Simulation summary

amorphous InGaZnO4 (cooled at 3 K/ps), O atom (bonded to 1 In and 3 Zn at 1.96 to 2.13 Å), defect-free, quenched sample 7 by HSE06 on r2SCAN geometries (remark: such values missed their lab check; a learned potential made the glass) → NQCC C_Q for ¹⁷O -2.27 MHz
OH-terminated amorphous HfO2 (6.7 OH nm⁻²), reaction O-[C3H9Si]* + HfCl4 → O-HfCl3* + [C3H9Si]Cl at a full inhibitor layer of (dimethylamino)trimethylsilane (bound by SiMe3(NMe2) + H* → SiC3H9* + C2H7N; 2.5 per nm²), 1.19 nm² cell, gas at 10 Pa by transition-state theory on HSE06-D3(BJ)//r2SCAN+rVV10 (remark: not checked against measurements; one patch of a glass that a learned potential made; with estimated vibrations) → log10(r_net / s⁻¹) per site at 150 °C, competing reactions neglected -2.5, log10(r_net / s⁻¹) per site at 250 °C, competing reactions neglected 0.1, log10(r_net / s⁻¹) per site at 350 °C, competing reactions neglected -0.1
Si(110) surface with each topmost Si atom bonded to one H atom, etch step (*Si)(*SiH)SiH2 + H(g) → (*Si)SiH3 + *SiH• (H• breaking the Si-Si chain bond; once the site has reacted with 1 H2), 1.25 nm² cell by HSE06-D3(BJ)//r2SCAN+rVV10 (remark: its k-points omit Γ, so the gap may be too wide) → calculated initial thin-slab band gap including surface states 2.51 eV, vacuum-aligned HOMO level of the starting slab -5.56 eV, LUMO level of the slab before the etch step (E_vac = 0) -3.05 eV
clean molybdenum (110) surface, tricarbonyl(trimethylenemethane)ruthenium adsorbed on a full inhibitor layer of trimethoxy(propyl)silane (bound by Si(nPr)(OMe)3 → SiC5H13O2* + CH2O* + ½ H2; 2.0 per nm²), less one molecule per cell,, 1.54 nm² cell by optB88-vdW//r2SCAN+rVV10 (remark: not checked against measurements; the adsorbed molecule has taken so much charge that it has all but reacted) → adsorption energy for molecular (undissociated) adsorption, negative if favorable -4.69 eV
amorphous Si3N4 surface with 4.3 NH2 nm⁻² and 4.3 NH nm⁻², reaction C5H7O2* + H2 → Hacac + H* at a full inhibitor layer of acetylacetone (enol) (bound by Hacac + NH2* → C5H7O2* + NH3; 3.4 per nm²), 1.16 nm² cell, gas at 10 Pa by transition-state theory on rev-vdW-DF2//r2SCAN+rVV10 (remark: r2SCAN+rVV10 missed its lab check on layers' densities and losses; a higher saddle may lie on the way; its edge-sharing tetrahedra may be unusually reactive; one patch of a glass that a learned potential made; the slab has a lower form) → Arrhenius activation energy for reaction from the adsorbed state (250 °C) 1.95 eV, log10(k/s⁻¹) from the adsorbed state at 250 °C -8.3, log10(k_rev/s⁻¹) at 250 °C -4.7, log10 of the reaction probability at 250 °C -21.2
TaF5 adsorbed on the α-quartz SiO2 (0001) surface (9.7 geminal silanols nm⁻²), coverage 0.70 per nm², intact by r2SCAN+rVV10 (remark: this method missed its lab check; counts from the monomer, though the vapour can be largely dimers) → adsorption energy E_ads (negative = exothermic) -1.25 eV
clean ruthenium (0001) surface, reaction Mo(PhEt)2 → C16H19Mo* + H* (by C-H scission; Mo(PhEt)2 = bis(ethylbenzene)molybdenum), 1.01 nm² cell by r2SCAN+rVV10 (remark: crowded by its periodic images) → d_TS(C–H) of the bond cleaved in the reaction 1.44 angstrom, lower bound for the imaginary normal-mode frequency of the first-order saddle point 756 cm⁻¹, ZPE contribution to the energy of the transition state measured from the separated reactants -0.36 eV
non-crystalline Al2O3 carrying 7.2 fluorine atoms per nm² of surface, C atom (bonded to 3 H and C; one of 2 alike) of intact adsorbed iPrOH, coverage 0.90 per nm² by r2SCAN ΔSCF on r2SCAN+rVV10 geometries (remark: its lab check passed, but had no case like this; one small patch, and a learned potential made the glass; the surface is metastable, as it has a lower form) → binding energy E_b of the carbon 1s level with respect to the vacuum level of the surface without adsorbates (calibrated to one measured line) 291.51 eV